Simulation summary

crystal	space group	functional	shear modulus of elasticity [GPa]	modulus of elasticity [GPa]
RaFe2O3(OH)2·9H2O	No. 2	r2SCAN+U+rVV10	10	27
ZnNiO2	R-3m	r2SCAN+U	85	225